DFT results

1. gaseous GaH2Br⁺, doublet, cation of: bromodihydridogallium: ωB97X-D3(BJ) q$_{Hirshfeld}$(Ga) 0.66 e, q$_{Hirshfeld}$ per H atom -0.03 e, q$_{Hirshfeld}$(Br) 0.39 e, Hirshfeld spin density on Ga 0.02, integrated spin density on each H atom (Hirshfeld partitioning) 0.02, Hirshfeld spin density on Br 0.94